{"formula": "pristine Mo(110)", "case": "surface Mo atom (bonded to H and 10 Mo; level with the adsorbate-free surface's top heavy atom; one of 2 alike) beside the adsorbed product of the step C5H5* → C5H4* + H* (earlier: Cp is adsorbed alone), adsorbed at a surface density of 0.89 × 10¹⁴ per cm²", "xc": "r2SCAN on r2SCAN+rVV10 geometries", "remark": "the product may have lower forms", "ground-state Bader charge of Mo [e]": 0.10, "Bader charge on Mo in the core-hole state, including the charge of the hole [e]": -0.34, "difference between the highest and lowest initial-state Mo 3d5/2 shifts of like atoms [eV]": 0.06}